Computed values

Calculations on intermetallic W3Ag (P2/m, No. 10) with SCAN yield a DOS near EF (about ±0.2 eV) of 0.674 states/eV per atom. Calculations on AsCu4Sb (P4mm, No. 99) (+1% uniaxial strain along [100]) with AM05 yield a DOS near EF (about ±0.2 eV) of 0.307 states/eV per atom. Calculations on Hf3TiCN3 (P4mm) (-2% biaxial strain in the (110) plane) with r²SCAN yield a DOS near EF (about ±0.2 eV) of 0.295 states/eV per atom, a strain energy of 19.81 meV per atom and an average in-plane normal stress (+ tensile, − compressive) of -14.52 GPa. Calculations on intermetallic Ru7Rh (Amm2, No. 38) (+2.4% shear strain between [001] and [100]) with vdW-DF2 yield a DOS near EF (about ±0.2 eV) of 0.885 states/eV per atom.